| Crystal | Symmetry | Theory | Result |
|---|---|---|---|
| popovite (Cu5O2(AsO4)2) | - | Boltzmann equation in r²SCAN+U | κC/(κP + κC) at room temperature (r2SCAN+U phonon BTE) 17.49 %; average phonon linewidth-to-frequency ratio at room temperature from the Boltzmann transport equation with r2SCAN+U 3.86 % |
| Cu2ZnSiSeS3 | #1 | r²SCAN | formation energy per atom -0.6 eV/atom |